Computed values

InSb on amorphous SiO2 by DFT-r2SCAN (remark: a learned potential made the glass) -> effective work function of the metal on the dielectric 4.05 eV, metal work function after separation from the dielectric 3.94 eV, unrelaxed work of separation 0.191 J m⁻²